{"compound": "AgCu2Al", "space_group": "P4mm, #99", "system": "neutral V_Ag defect, supercell of 32 atoms", "method": "DFT-HSE06", "D(E) averaged from about 0.4 eV below to about 0.4 eV above EF [states/eV per atom]": 0.228}
{"compound": "La6Ru2Zn", "space_group": "C2/m, #12", "system": "Ga_Zn defect, 1/4 substitution", "method": "r²SCAN+D3(BJ)-ATM", "D(E) averaged from about 0.4 eV below to about 0.4 eV above EF [states/eV per atom]": 0.948}
{"compound": "La2Cu3Pd3Al", "space_group": "P1, #1", "method": "DFT-r2SCAN", "D(E) averaged from about 0.4 eV below to about 0.4 eV above EF [states/eV per atom]": 0.455}
{"compound": "Sr2CaAu4Ga3", "space_group": "P-4m2", "system": "neutral Ca interstitial, 30-atom cell", "method": "DFT-HSE06", "D(E) averaged from about 0.4 eV below to about 0.4 eV above EF [states/eV per atom]": 0.391}
{"compound": "Na3AuIn2", "space_group": "Fd-3m, #227", "system": "neutral V_In defect, supercell of 24 atoms", "method": "optB88-vdW", "D(E) averaged from about 0.4 eV below to about 0.4 eV above EF [states/eV per atom]": 0.372}
{"compound": "Pd8Zn2As", "space_group": "Immm, #71", "method": "SG4", "D(E) averaged from about 0.4 eV below to about 0.4 eV above EF [states/eV per atom]": 0.505}
{"compound": "TaPt9Ga2", "space_group": "P4/mmm", "system": "Pb substituting for Ga, 1 in 8", "method": "SG4", "D(E) averaged from about 0.4 eV below to about 0.4 eV above EF [states/eV per atom]": 0.399}
{"compound": "Sr2Ca2Au", "space_group": "C2/m, #12", "system": "neutral V_Au defect, supercell of 30 atoms", "method": "DFT-r2SCAN", "D(E) averaged from about 0.4 eV below to about 0.4 eV above EF [states/eV per atom]": 1.031}
{"compound": "MgAg3Ga3", "space_group": "R-3, #148", "method": "DFT-r2SCAN", "D(E) averaged from about 0.4 eV below to about 0.4 eV above EF [states/eV per atom]": 0.227}
{"compound": "Mn4As6S3", "space_group": "R3m, #160", "system": "Ge_As defect (site 2 of 4), 1/12 substitution", "method": "DFT-r2SCAN", "D(E) averaged from about 0.4 eV below to about 0.4 eV above EF [states/eV per atom]": 0.443}
{"compound": "VW4O12", "space_group": "I4/mmm, #139", "system": "neutral Vac_W defect, supercell of 34 atoms", "method": "DFT-PBEsol", "D(E) averaged from about 0.4 eV below to about 0.4 eV above EF [states/eV per atom]": 0.210}
{"compound": "NiAs-type IrSn", "method": "HISS", "D(E) averaged from about 0.4 eV below to about 0.4 eV above EF [states/eV per atom]": 0.273}
{"compound": "LaPt2Zn2", "space_group": "I4/mmm", "method": "HSEsol+SOC", "D(E) averaged from about 0.4 eV below to about 0.4 eV above EF [states/eV per atom]": 0.364}
{"compound": "Ag4Zn", "space_group": "C2/m, #12", "method": "vdW-DF2", "D(E) averaged from about 0.4 eV below to about 0.4 eV above EF [states/eV per atom]": 0.262}
{"compound": "MnRh6CdIn4", "space_group": "Cmmm, #65", "method": "DFT-r2SCAN", "D(E) averaged from about 0.4 eV below to about 0.4 eV above EF [states/eV per atom]": 0.294, "spin polarization near the Fermi level [%]": 7.73, "highest spin moment of any atom [μB]": 4.130, "mixing energy relative to MnRh6In5 and MnRh6Cd5 in the Cmmm structure [meV atom⁻¹]": -26.05}
{"compound": "CaPt2GeSi", "space_group": "P4/nmm", "system": "neutral Pt interstitial, 30-atom cell", "method": "DFT-r2SCAN", "D(E) averaged from about 0.4 eV below to about 0.4 eV above EF [states/eV per atom]": 0.371}